LDA (VWN) predicts that AgInSb (Fmmm, no. 69) has a DOS within ~0.2 eV of EF of 0.427 states/eV per atom.

rigid-ion Morse (force field) predicts that MgO6SnTiZn (R3, no. 146) has an atomic volume of 11 Å3/atom.

rSCAN predicts that Al3Zr2 (P4/m, no. 83) has a DOS within ~0.2 eV of EF of 0.485 states/eV per atom.

OFR2 gives AlSe (Fm-3m, no. 225) (on the lattice of InSe) a DOS within ~0.2 eV of EF of 0.545 states/eV per atom and a Fermi velocity averaged over the Fermi surface of 7.320 10⁵ m/s.